Simulation summary

cesium lead chloride (Cs4PbCl6) (R-3c, No. 167), biaxially strained by -0.8% in the (11-20) plane
functional: GGA-PBE
remark: doubtful
hole mass (harmonic mean over directions): 4.891 m_e

ordered AlP0.25As0.75 (Cm, No. 8), in the Ga4PAs3 lattice
functional: PW91
hole mass (harmonic mean over directions): 0.254 m_e

Ga2Al3P3As2 (R3m, No. 160), biaxially strained by +1.5% in the (0001) plane
functional: PBEsol+D3
hole mass (harmonic mean over directions): 0.222 m_e

barium titanium zirconium oxide (Ba2TiZrO6) (P4/mmm, No. 123)
functional: r2SCAN meta-GGA
remark: doubtful
hole mass (harmonic mean over directions): 1.353 m_e

YScSi2O7 (C2, No. 5)
functional: GGA-PBEsol
hole mass (harmonic mean over directions): 2.276 m_e

Al3As2Sb (P3m1)
functional: LDA (VWN)
hole mass (harmonic mean over directions): 0.214 m_e

rock-salt strontium selenide (Fm-3m, No. 225)
functional: DFT-LDA
hole mass (harmonic mean over directions): 0.402 m_e

Rb2FBr (P4/mbm, No. 127), under uniaxial strain of +1% in the [100] direction, other dimensions fixed
functional: r2SCAN meta-GGA
remark: doubtful
hole mass (harmonic mean over directions): 1.095 m_e